Simulation summary

Calculations on the reaction Si-H* + WF6 → Si-WF5* + HF (ligand exchange on a hydrogen-ended surface) on 4H-SiC(0001), with one H on each top Si atom (0.98 nm² cell) with HSE06-D3(BJ)//r²SCAN+rVV10 (remark: not checked against measurements; a lower path may exist; on the hexagonally stacked one of this polytype's two terraces) yield a reaction barrier with respect to the adsorbed initial state of 2.97 eV, a ΔE‡ relative to separated reactants of 2.65 eV, a transition-state energy relative to the adsorbed products of 0.51 eV and a maximum rise in energy from any state to a later one on the full reaction and desorption profile of 2.97 eV.
With HSE, we obtain for the chromium-zinc pair (Cr_i–Zn_Si) in Si (lowest-energy configuration for each charge state) a thermodynamic transition level ε(+1/0) relative to the valence band maximum at a hydrostatic volumetric strain of -1.5% of 0.415 eV, a thermodynamic transition level ε(+1/0) relative to the valence band maximum at a hydrostatic volumetric strain of +1.5% of 0.415 eV, an ε(+1/0) − E_VBM at -2% (001) biaxial strain, lowest-energy orientation of 0.242 eV, an ε(+1/0) − E_VBM at +2% (001) biaxial strain, lowest-energy orientation of 0.179 eV, a CTL (+1/0) from the valence band edge at -1% strain, [110] uniaxial loading, most favourable orientation of 0.325 eV and a CTL (+1/0) from the valence band edge at +1% strain, [110] uniaxial loading, most favourable orientation of 0.380 eV.
With DD-RSH-CAM, we obtain for S on O's site in cubic La2O3 [Ia-3] (remark: a further charge may be stable) a most positive thermodynamically stable charge state of 6 e and a lower limit of the stable charge states of -1 e.
Calculations on a Zn atom (bonded to 4 O; 2.37 Å from the defect) at interstitial H (charge -1; as a hydroxyl; nearest metals Zn at 2.4 Å, Zn at 2.4 Å, Ga at 2.8 Å, In at 2.9 Å and Ga at 3.0 Å) in In-Ga-Zn oxide (amorphous, 2:1:1 metal atomic ratio) with r²SCAN (remark: not checked against measurements; a learned potential made the glass; it may ionize in a larger cell; metals trap two of the electrons, and in HSE06 such forms are almost never as stable as charge +1; without the cell's charged background, about 0.2 eV higher per unit of positive charge; with the core hole its sign may differ) yield a Zn 1s BE shift (initial state only) vs. mean Zn BE of the defect-free film of 0.20 eV and a defect-induced initial-state shift in the Zn 1s binding energy of the same atom of 0.31 eV.
Calculations on the P63mc phase of ZnO incorporating 1.2×10²¹ Mn atoms per cm³ in place of 2.78% of its Zn atoms (periodic neutral impurities, r2SCAN lattice of the undoped host, spin-orbit coupling neglected) with TASK on r²SCAN geometries (remark: not checked against measurements) yield a conduction band velocity normalized to the undoped band's at the level one electron per dopant would reach (corrected for the dopant array's band folding) of 1, a spectral weight retained by the unfolded CB at the energy that one electron per dopant would fill it to of 99 %, a Mn character of the conduction band at the Fermi level corresponding to one electron per dopant of 0.9 % and a wavefunction weight of the undoped conduction band on the replaced atom, at the nominal Fermi level for one electron per impurity atom of 1.2 %.
Calculations on the aqueous conversion of [MoO(HPO4)(H2O)4] (distorted octahedral, singlet, ligand bound by 1 phosphoryl O, protonated at phosphoryl O) to [Mo(HPO4)(OH)2(H2O)3] (octahedral, triplet, ligand bound by 1 phosphoryl O, protonated at phosphoryl O) (balanced by liquid water; ligand, in any protonation state: phosphate) with PBE0-D3(BJ)/SMD//B3LYP-D4 with no outer waters (remark: not checked against measurements) yield a standard Gibbs energy change at 25 °C of -22.1 kJ/mol.
Calculations on an O atom (bonded to 2 In and 2 Zn; 3.27 Å from the defect) at an O vacancy with one H 4.1 Å away (charge -1; as H on metal; the missing O was bonded to 1 In and 3 Zn; the metals nearest to the vacant site are In at 1.4 Å, Zn at 1.8 Å, Zn at 2.1 Å, Zn at 2.7 Å and Zn at 3.3 Å) in amorphous InZnO_x (In/Zn = 1/3) with r²SCAN (remark: such values missed their lab check; a learned potential made the glass; it may ionize in a larger cell; metals trap two of the electrons, and in HSE06 such forms are almost never as stable as charge +1) yield a nuclear quadrupole coupling constant C_Q of ¹⁷O of 2.69 MHz and an asymmetry parameter η of the electric field gradient tensor of 0.79.
Calculations on an ordered monolayer of the carboxylic acid C5H10O2 (R-COOH → RCOO* + ½ H2, R = butyl) on unmodified iridium (111) (molecular coverage 5.24 nm⁻², 1 per periodic cell) with r²SCAN+rVV10 on rev-vdW-DF2 geometries (remark: not checked against measurements) yield a φ (uncoated substrate) of 5.64 eV.
With r²SCAN+rVV10, we obtain for a zero-bias junction of FE Hf0.5Zr0.5O2(001) (Pca2_1) with N-terminated TiN(111) on both sides (10 cation planes thick, ordered alloy, rock-salt TiN strained to fit the film, abrupt single-domain model, polarization counted from cubic fluorite, at the interface that the polarization points away from) (remark: not checked against measurements; an electrode reconstructed) a number of contacts per unit area between film Zr and electrode Ti atoms of 5.0 per nm², a shortest contact distance between film Zr and electrode Ti atoms of 3.29 Å and an average Zr(film)–Ti(electrode) bond length of 3.63 Å.
With r²SCAN, we obtain for C on Si's site near the interface of Si4O5N2 on Si(001) (1.5 Å into the amorphous Si4O5N2 from interface 2, at a site bonded to 1 N + 3 O) (remark: one site in one model; shallow levels aren't counted) a defect charge stable across the Si bandgap of 0.00 e.
Calculations on the pre-reaction complex of the gas-phase protolysis RuClF(CO)3 + HF → RuF2(CO)3 + HCl (2S+1 = 1) with ωB97X-D3(BJ) yield an entropy change from the isolated reactants at 298 K and 1 bar of -149.9 J/(mol K), a r(F–H) for the extra bond linking the two reactants of 1.18 Å, a Mayer bond order for the additional inter-reactant F-H bond of 0.45 and a net Hirshfeld charge on the first reactant moiety of 0.09 e.
With ωB97M-V/SMD//B3LYP-D4, we obtain for the aqueous cleavage of the Si-O bond of Si(OH)2-O in the ring Si(OH)2O(Si(OH)2O) (a cluster model of strained SiO2) by HF with H3O⁺ (3 more waters included explicitly, 1 mol dm⁻³ etchant with its components already associated, proceeds associatively) (remark: this method missed its lab check; no saddle was found, so a constrained structure stands in for it) an electronic energy of TS2 (Si-O bond cleavage) relative to the separated reactants of -81.8 kJ/mol.